HSE06 gives Ti3CuAl2 (P2/m, #10) a calculated band gap of 0.00 eV.
PBEsol predicts that the (0001) surface of Cr3Fe (R-3m) (6.4 Å film) has a density of states within about 0.2 eV of the Fermi level of 1.325 states/eV per atom, a spin polarisation near the Fermi level of 8.39 % and a largest spin moment on one atom of 2.125 μB.
PBEsol gives the (010) surface of BaCu2Ga5 (Immm) (14.2 Å film) a work function of 3.95 eV.
HSE06 gives the (101) surface plane of scheelite LiLuF4 (9.2 Å film) an ionization energy of 9.64 eV.